First-principles data

Crystal & Space group & System & Theory & Electron affinity χ [eV] \\
\hline
cubic strontium manganese zirconium oxide Sr$_{2}$MnZrO$_{6}$(311) & Fm-3m & terminated by SrO$_{2}$ (out of SrO$_{3}$), with Zr beneath, from the bulk band edges & r2SCAN+U & 3.46 \\
double perovskite FeCoLa$_{2}$O$_{6}$(11-20) & R-3 & terminated by 2 O, with O beneath, from the bulk band edges & hybrid DFT (HSE06) & 3.63 \\
monoclinic yttrium gallium oxide YGaO$_{3}$(100) & C2/c & Ga-terminated, with O and 2 O beneath, from the bulk band edges & DFT (r2SCAN) & 3.79 \\
rhombohedral NaN$_{3}$(10-14) & - & N-terminated, with NaN beneath, from the bulk band edges & DFT (r2SCAN) & 1.36 \\
Te2SeO7 & Pmn21 & (010) surface, ending in O over Se, 2 O and O, from the bulk band edges & r2SCAN+rVV10 & 4.73 \\
MgCd2O3 & Cmc21 & (110) surface, ending in O over Cd, from the bulk band edges & hybrid DFT (HSE06) & 4.53 \\
monoclinic barium iridium oxide Ba$_{7}$Ir$_{6}$O$_{19}$(111) & C2/m & Ba-terminated, with O beneath, from the bulk band edges & DFT (r2SCAN) & 2.82 \\
rhombohedral ScInB$_{2}$O$_{6}$(01-12) & R-3 & terminated by a half layer of B$_{2}$O$_{2}$, with 2 O beneath, from the bulk band edges & hybrid DFT (HSE06) & 3.08 \\
BaCa2Ge3O9 & P-1 & (01-1) surface, ending in 2 O over CaO, from the bulk band edges & DFT (r2SCAN) & 2.93 \\
orthorhombic NiLaB$_{3}$O$_{7}$(110) & Cmme & terminated by a half layer of BO, with O beneath, from the bulk band edges & hybrid DFT (HSE06) & 3.05 \\
Sc4SeS5 & C2/m & (001) surface, ending in half a plane of S over S and Sc, from the bulk band edges & hybrid DFT (HSE06) & 5.91 \\
rhombohedral ordered Mg$_{0.5}$Hg$_{0.5}$Se(01-18) & R3m & terminated by MgSe (out of MgHgSe$_{2}$), with MgHgSe$_{2}$ beneath, from the bulk band edges & r2SCAN+rVV10 & 5.35 \\
La2ZnIrO6 & P21/c & (001) surface, ending in La2O2 over 2 O, from the bulk band edges & DFT (r2SCAN) & 2.51 \\
Rb2Cu(H2P2O7)2·2H2O & P-1 & (001) surface, ending in O over H, from the bulk band edges & DFT (r2SCAN) & 4.68 \\
Tl6SCl4 & P4/mnc & (001) surface, ending in half a plane of Cl over Tl, from the bulk band edges & r2SCAN+rVV10 & 3.56 \\
monoclinic thorium titanium oxide ThTi$_{2}$O$_{6}$(110) & C2/c & O-terminated, with O and Ti beneath, from the bulk band edges & hybrid DFT (HSE06) & 3.74 \\
tetragonal silver magnesium indium sulfide AgMg$_{2}$InS$_{4}$(001) & I-42m & terminated by a half layer of Mg, with 2 S beneath, from the bulk band edges & hybrid DFT (HSE06) & 3.35 \\
monoclinic Pb$_{2}$NaIO$_{6}$(100) & P2$_{1}$/c & terminated by a half layer of Na, with O beneath, from the bulk band edges & hybrid DFT (HSE06) & 1.24 \\
rhombohedral palladium zirconium fluoride PdZrF$_{6}$(10-11) & R-3 & terminated by a half layer of Pd, with F beneath, from the bulk band edges & DFT (r2SCAN) & 5.78 \\
monoclinic MgPSe$_{2}$S(001) & C2/m & terminated by 2 Se, with S beneath, from the bulk band edges & hybrid DFT (HSE06) & 3.53 \\
monoclinic strontium calcium iridium oxide SrCa$_{3}$IrO$_{6}$(110) & C2 & Sr-terminated, with O beneath, from the bulk band edges & DFT (r2SCAN) & 2.68 \\
orthorhombic rubidium tungsten sulfide Rb$_{2}$WS$_{4}$(100) & Pnma & RbS$_{2}$-terminated, with S, a half layer of W and Rb beneath, from the bulk band edges & r2SCAN+rVV10 & 3.70 \\
tetragonal YPS$_{4}$(101) & I4$_{1}$/acd & terminated by 3 S, with Y$_{2}$S$_{2}$ and 2 S beneath, from the bulk band edges & DFT (r2SCAN) & 3.70 \\
monoclinic magnesium zinc selenide MgZn$_{2}$Se$_{3}$(33-1) & Cc & MgZn$_{2}$Se$_{3}$-terminated, with MgZn$_{2}$Se$_{3}$ beneath, from the bulk band edges & hybrid DFT (HSE06) & 3.73 \\
monoclinic barium chromium nitride Ba$_{5}$CrN$_{5}$(110) & C2/m & N-terminated, with Ba and Ba beneath, from the bulk band edges & hybrid DFT (HSE06) & 1.86 \\
monoclinic Mn$_{3}$P$_{2}$O$_{8}$(10-4) & P2$_{1}$/c & O-terminated, with O beneath, from the bulk band edges & hybrid DFT (HSE06) & 2.89 \\
chalcopyrite BeSiP$_{2}$(101) & - & terminated by a half layer of P, with Be beneath, from the bulk band edges & DFT (r2SCAN) & 3.82 \\
monoclinic barium tin sulfide BaSnS$_{2}$(001) & P2$_{1}$/c & S-terminated, with Sn beneath, from the bulk band edges & r2SCAN+rVV10 & 2.44 \\
tetragonal ordered CuIn$_{0.5}$Al$_{0.5}$Se$_{2}$(110) & I-4 & Se-terminated, with CuAl beneath, from the bulk band edges & DFT (r2SCAN) & 4.57 \\
monoclinic strontium copper platinum oxide Sr$_{3}$CuPtO$_{6}$(001) & C2/c & Sr-terminated, with O beneath, from the bulk band edges & hybrid DFT (HSE06) & 1.15 \\
huntite-type YGa$_{3}$B$_{4}$O$_{12}$(10-11) & - & O-terminated, with O and B beneath, from the bulk band edges & hybrid DFT (HSE06) & 1.74 \\
monoclinic BaSeF(10-1) & C2/m & Ba-terminated, with Se beneath, from the bulk band edges & r2SCAN+rVV10 & 2.07 \\